Calculations on Cl1 P1 S2 Zn4 (I-42m) with DFT-HSE06 yield a net magnetic moment μ of 0.0 μ_B/atom.

Calculations on Ti3O5 (trititanium pentoxide) (C2/m) with r2SCAN+U yield a net magnetic moment μ of 0.0 μ_B/atom.

With r2SCAN+rVV10, we obtain for LiGaTe2 (lithium gallium telluride) (Pna2_1) a net magnetic moment μ of 0.0 μ_B/atom.

Calculations on Cl5 F1 N3 Nb4 Ti2 (Cm) with r2SCAN+D4 yield a net magnetic moment μ of 0.0 μ_B/atom.

With DFT-r2SCAN, we obtain for B2 Ni2 V1 W1 (Pmn2_1) a net magnetic moment μ of 0.0 μ_B/atom.

Calculations on RbScO2 (P63/mmc) with DFT-HSE06 yield a net magnetic moment μ of 0.0 μ_B/atom.

With DFT-r2SCAN, we obtain for Al5 Lu5 Mg1 O18 Si1 (P-1) a net magnetic moment μ of 0.0 μ_B/atom.

With r2SCAN+rVV10, we obtain for MoTe2 (molybdenum ditelluride) (P-62c) a net magnetic moment μ of 0.0 μ_B/atom.

With r2SCAN+rVV10, we obtain for Ba4 Cs3 K3 O12 Ta2 (C2/m) a net magnetic moment μ of 0.0 μ_B/atom.

With r2SCAN+U, we obtain for Bi24 Cu7 Fe1 O48 (C2) a net magnetic moment μ of 0.1 μ_B/atom.

With DFT-HSE06, we obtain for SiC (silicon carbide) (Pnnm) a net magnetic moment μ of 0.0 μ_B/atom.

Calculations on La2 Lu3 Mo1 Sb2 Y1 (Amm2) with DFT-r2SCAN (remark: the magnetic order is undecided) yield a net magnetic moment μ of 0.0 μ_B/atom.